{"formula": "SnSiO4", "sg": "I-4", "xc": "GGA-PBE", "remark": "doubtful", "hole conductivity effective mass (directional harmonic mean) [mₑ]": 5.029}
{"formula": "cubic TiPbO3", "case": "Pmmm prior to relaxation", "xc": "BLYP", "energy relative to the P4mm phase [meV/atom]": 56.12}
{"formula": "TaSi2C3", "sg": "P3m1", "xc": "GGA-PBEsol", "cell volume per atom [Å³ per atom]": 11.5}
{"formula": "V5W2N7", "sg": "P-6m2", "xc": "GGA-PBEsol", "cell volume per atom [Å³ per atom]": 8.9}
{"formula": "GaInNSb", "sg": "P3m1", "xc": "r²SCAN", "cell volume per atom [Å³ per atom]": 21.7}
{"formula": "Ga2Al5N7", "sg": "R3m", "xc": "GGA-PBEsol", "hole conductivity effective mass (directional harmonic mean) [mₑ]": 0.672}
{"formula": "TiSiO4", "sg": "Cmmm", "case": "-0.75% uniaxial deformation along [100]", "xc": "GW (G0W0@PBE)", "calculated bandgap energy [eV]": 2.71}
{"formula": "GaB2As3", "sg": "Imm2", "case": "under biaxial strain of +1% in the (001) plane", "xc": "GGA-PBE", "hole conductivity effective mass (directional harmonic mean) [mₑ]": 0.197, "energy relative to the unstrained structure [meV/atom]": 2.125, "direction-averaged in-plane stress σip (positive for tension) [GPa]": 2.002}
{"formula": "Ta2SrNaO6", "sg": "Cmmm", "case": "under biaxial strain of -1% in the (001) plane", "xc": "DFT-LDA", "density of states within about 0.2 eV of the Fermi energy [states/eV per atom]": 0.169, "energy relative to the unstrained structure [meV/atom]": 2.459, "direction-averaged in-plane stress σip (positive for tension) [GPa]": -2.898}
{"formula": "HfSi", "sg": "Cmmm", "case": "input structure: Amm2 (No. 38)", "xc": "DFT-LDA", "density of states within about 0.4 eV of the Fermi energy [states/eV per atom]": 0.519}
{"formula": "Zn3HgSe4", "sg": "Pm", "xc": "GGA-PBEsol", "average of the 4 shortest interatomic distances from the Zn site [Å]": 2.453}
{"formula": "Nb3AsP2", "sg": "Cc", "xc": "PET-OMat-S (machine-learned potential)", "lowest zone-centre optic mode frequency (negative when imaginary) [cm^-1]": 129.7}
{"formula": "ordered Mg0.75Zn0.25O", "sg": "P4/mmm", "xc": "HSE06@PBE", "calculated direct gap Eg,dir [eV]": 5.283}
{"formula": "AlTaO4", "sg": "C2/m", "case": "-1% biaxial strain in the (001) plane", "xc": "SevenNet-0 (machine-learned potential)", "energy relative to the unstrained structure [meV/atom]": 2.714, "direction-averaged in-plane stress σip (positive for tension) [GPa]": -3.656}
{"formula": "rock-salt SnS", "measured": "SnS (Pnma): shear modulus = 14.5 GPa (ultrasonic pulse echo), Young's modulus = 39.6 GPa (ultrasonic pulse echo), Poisson's ratio = 0.37 (ultrasonic pulse echo)", "xc": "PET-OMat-S (machine-learned potential)", "G_Hill [GPa]": 24.27, "Hill-averaged Young's modulus [GPa]": 63.20, "C11 [GPa]": 129.5, "C12 [GPa]": 15.08, "C44 [GPa]": 12.49, "Poisson's ratio νH in the Hill approximation": 0.302}
{"formula": "LiRbSO4", "sg": "P63", "xc": "AM05", "remark": "doubtful: it includes the strain energy of another functional's geometry", "ΔHf [eV/atom]": -1.92}